DFT results

Within r²SCAN, HoCoNi2Be2 (041) (Cmmm) is found to have a surface energy of 2.32 J/m².
Within r²SCAN, MgIn2SnN4 (210) (Pmn21) is found to have a surface energy of 1.59 J/m².
Within r²SCAN, Y3CoNi2Al3 (11-21) (P-62m) (spin polarization neglected) is found to have a surface energy of 1.40 J/m².
Within r²SCAN, Zr3P (001) (P42/n) is found to have a surface energy of 1.88 J/m².
MgPdP (110) (F-43m) was studied in r²SCAN (remark: perhaps lowered by a distortion), where its surface energy equals 0.76 J/m².
Within r²SCAN, YMgPt (10-10) (P-62m) is found to have a surface energy of 1.26 J/m².
Within r²SCAN, delta-TaN (100) (Fm-3m) is found to have a surface energy of 1.18 J/m².
Within r²SCAN, Ru4Be3Si (110) (P4/mmm) is found to have a surface energy of 2.55 J/m².
Tl2Ge2O7 (010) (P21/c) was studied in r²SCAN, where its surface energy equals 0.82 J/m².
Within r²SCAN, Ti3P (112) (I-4) is found to have a surface energy of 2.21 J/m².
Hf6NiAlSb (11-22) (P-62c) (spin polarization neglected) was studied in r²SCAN, where its surface energy equals 1.91 J/m².
Within r²SCAN, Na7CuTa4Sb4O24 (001) (P-4) (remark: may be polar) is found to have a surface energy of 1.20 J/m².
Within r²SCAN, the (211) surface of Zr6In2N (Fm-3m) is found to have a surface energy of 1.72 J/m².
Within GGA-PBEsol, LuIr3Ga2 (21-31) (P6/mmm) is found to have a surface energy of 1.64 J/m².
NbW9 (10-17) (R-3m) was studied in r²SCAN, where its surface energy equals 3.66 J/m².
Within r²SCAN, ErPt6Ga (112) (P4/mmm) is found to have a surface energy of 1.66 J/m².
Within r²SCAN, FeB-type YPt (210) (Pnma) is found to have a surface energy of 1.15 J/m².
Within r²SCAN, Zr4Ta5Os2Al (010) (Amm2) is found to have a surface energy of 2.50 J/m².
Within r²SCAN, NaSr2CuTi2Ta2O12 (101) (P42/n) is found to have a surface energy of 1.14 J/m².
Within r²SCAN, TaNb6W3 (010) (P21/m) is found to have a surface energy of 2.62 J/m².
The (110) surface of PaHfN2 (P4/mmm) was studied in r²SCAN, where its surface energy equals 1.43 J/m².
Within r²SCAN, Hf6CoSb2 (11-20) (P-62m) (spin polarization neglected) is found to have a surface energy of 1.70 J/m².
The (111) surface of Hf3TaO (Pm-3m) was studied in r²SCAN, where its surface energy equals 2.09 J/m².
The (100) surface of Pd4P (Cmmm) was studied in r²SCAN, where its surface energy equals 1.41 J/m².